With DFT-r2SCAN, we obtain for an H atom (neighbours Zn at 1.68 Å (which has 4 O), Zn at 1.80 Å (3 O); nearest O at 2.28 and 2.40 Å; H at 1.286 Å) at two interstitial H from a split H2 (charge 0; as one H on metal and a hydroxyl; the metals nearest to either H are Zn at 1.7 Å, Zn at 1.8 Å, Ga at 2.3 Å, Zn at 2.5 Å and In at 2.7 Å) in a-In–Ga–Zn–O with cation ratio In:Ga:Zn = 1:3:6 (remark: such values missed their lab check, which had only other elements; a learned potential made the glass; the sign means little, as η is near 1) a quadrupolar coupling C_Q(²H) of -0.048 MHz and an electric field gradient asymmetry parameter of 0.90.
Calculations on layered hexagonal (held flat) Al0.75Sc0.25N with Si on 8.33% of the cation sites and C on 8.33% of the anion sites (stress-free, one quasi-random Al32Sc12Si4C4N44 cell) with DFT-PBEsol (remark: not checked against measurements) yield a lattice parameter a of 3.388 Å and a c-axis lattice constant of 4.284 Å.
With PBEsol on HSE06 geometries, we obtain for a Hg-for-Si substitution in 4H-carborundum (4H polytype, charge 0, spin 1, on the hexagonal site of Si, about Cs symmetry, nucleus: Si with 4 C at 1.85 to 1.89 Å, 1.85 Å from the atom with the most spin, mean of 4 alike) an atomic spin population (Voronoi partitioning) of 0.009 electrons.
With HISS, we obtain for an As-vacancy defect near the interface of pseudomorphically strained Al0.25Ga0.75As on GaAs(001) (3.5 Å from the interface 1 plane, in GaAs, coordinated to 4 Ga) (remark: one site in one model; shallow levels aren't counted; the defect moves or rebonds away from this site) a stable charge state q at EF = EV (GaAs) of 3 e and a charge state with the lowest formation energy for EF at the CBM of GaAs of -3 e.
With r2SCAN+rVV10, we obtain for a gain peak (mostly the scissor of NH2 bonded to Si; the higher in wavenumber of 2 such) in the infrared difference spectrum (after less before, reacting groups only, field normal to the surface, 20 cm-1 line width) of the step N-H* + HfBr4 → N-HfBr3* + HBr on NH2/NH-terminated β-Si3N4(0001) (6.0 NH2 nm⁻², 6.0 NH nm⁻²) (1.5 nm² per periodic cell) (remark: not checked against measurements; the product may have lower forms) an increase in infrared intensity per cell (equivalent single line of the same height) of 30 km/mol.
Calculations on an F atom (bonded to C, and to Hf of the surface) of intact adsorbed CH3F on hydroxylated m-HfO2(-111) with terminal and bridging OH coverages of 2.3 and 2.3 nm⁻² (coverage = 0.76/nm2) with r2SCAN ΔSCF on r2SCAN+rVV10 geometries (remark: not checked against measurements) yield a F 1s binding energy shift relative to F bonded to C in gas-phase CH3F of -0.33 eV, a F 1s BE shift, initial-state part (reference: F bonded to C in gas-phase CH3F) of 1.61 eV and a final-state contribution to the F 1s core-level shift relative to F bonded to C in gas-phase CH3F of -1.94 eV.
Calculations on the band of the bend of OH bonded to two Al (mixed with the bend of OH bonded to two Al and Mo; the 2nd highest in wavenumber of 3 such; 5 modes per cell) at the reacting site after the step O-H* + O-MoF5* → (O)2MoF4* + HF (earlier: MoF6 binds at O-H and loses F as HF) on hydroxylated α-Al2O3(0001) with a bridging OH density of 15.3 nm⁻² (1.4 nm² per periodic cell) with DFT-PBEsol (remark: such values missed their lab check in r2SCAN+rVV10; the product may have lower forms) yield an intensity-weighted band center in the harmonic approximation of 923 cm^-1.
Calculations on the reaction Sn* + F* + H(Me2amd)(g) → Sn(Me2amd)* + HF(g) (Me2amd = N,N'-dimethylacetamidinate) at a top Sn atom (originally bonded to 5 O and 1 F) on fluorinated (110)-oriented rutile SnO2 with a surface fluorine concentration of 9.3 atoms nm⁻² (1.29 nm² slab cell) with r2SCAN+rVV10 (remark: not checked against measurements; sensitive to the slab's thickness) yield a reaction energy of the ligand's uptake of -0.25 eV.
Calculations on an O atom (bonded to 2 In and 1 Ga; 2.76 Å from the defect) at interstitial H (charge +1; as a hydroxyl; nearest metals In at 2.5 Å, Zn at 2.5 Å, In at 2.6 Å, In at 2.8 Å and In at 3.0 Å) in a-In–Ga–Zn–O with cation ratio In:Ga:Zn = 4:1:1 with DFT-r2SCAN (remark: not checked against measurements; a learned potential made the glass; without the cell's charged background, about 0.2 eV higher per unit of positive charge; with the core hole its sign may differ) yield an O 1s XPS binding energy shift (initial-state approximation) referenced to the mean of all O sites in the defect-free film of 0.39 eV and an initial-state O 1s core-level binding energy shift relative to the same atom in the defect-free structure of 0.04 eV.
With LAK on r2SCAN geometries, we obtain for an O atom (bonded to 2 In and 2 Zn; 3.20 Å from the defect) at interstitial H (charge -1; as H on metal; nearest metals In at 1.9 Å, Zn at 2.0 Å, In at 2.2 Å, In at 3.2 Å and In at 3.2 Å) in amorphous In-Zn oxide (In:Zn = 1:2) (remark: such values missed their lab check; a learned potential made the glass; usually not the lowest form at this charge) an oxygen-17 quadrupolar coupling C_Q of 2.07 MHz.
With optB88-vdW on rev-vdW-DF2 geometries, we obtain for an ordered monolayer of the carboxylic acid C9H18O2 (R-COOH → RCOO* + ½ H2, R = octyl) on bare CoSi2(111), ending in a Si-Co-Si trilayer (5.47 molecules per square nanometre, with 2 in the computational cell) (remark: not checked against measurements; noisy by about 0.05 eV) a bare-substrate work function of 5.31 eV.
Calculations on substitutional Cr on the Mo site with an adjacent H adatom in freestanding single-layer 2H-MoSe2 with DFT-HSE06 (remark: the same atoms are lower as another defect; not checked against measurements) yield a pairing energy for neutral pair from neutral constituents (> 0 is attractive) of 1.02 eV.
Calculations on Sr,Nb-codoped polar orthorhombic ZrO2 (Pca2₁) with 3.12% Sr and 6.25% Nb on the cation sites (cell relaxed to zero stress, single Zr29Nb2SrO64 SQS, all units switched together via the tetragonal structure) with r2SCAN+rVV10 yield a mean anion shift relative to the cation sublattice of 0.576 Å and an effective charge of an anion over its travel of -1.98 e.
Calculations on C_O near the a-SiO2/a-InGaZnO4 interface (2.5 Å deep in a-InGaZnO4, measured from interface 2) with DFT-r2SCAN (remark: one site in one model; one charge is only metastable; the glass itself may hold the carrier; includes a wider rearrangement of the stack; an unsure charge correction; its depth differs with its charge; the same calculation in HSE06 missed its lab check) yield a (+4/-2) charge transition level above the a-InGaZnO4 VBM of 1.77 eV.
With DFT-r2SCAN, we obtain for barium and molybdenum co-doped tetragonal-phase HfO2 (P42/nmc), at 3.12% and 3.12% of cation sites, respectively (cell and ions relaxed to zero stress, single Hf30BaMoO64 SQS cell) (remark: the same calculation in r2SCAN+rVV10 missed its lab check) a ΔE relative to the polar Pca2_1 phase of 35.8 meV per formula unit.
Calculations on gaseous GeMe(NMe2) (name: (dimethylamido)(methyl)germanium) with binary-encounter-Bethe (BEB) theory on G0W0 levels//ωB97X-D3(BJ) (remark: not checked against measurements) yield an electron-impact ionisation rate coefficient for Maxwellian electrons at kT = 2 eV of 7.6e-16 m³/s, an electron-impact ionisation rate coefficient for Maxwellian electrons at kT = 3 eV of 4.8e-15 m³/s, an electron-impact ionisation rate coefficient for Maxwellian electrons at kT = 5 eV of 2.7e-14 m³/s and an electron-impact ionisation rate coefficient for Maxwellian electrons at kT = 10 eV of 1.2e-13 m³/s.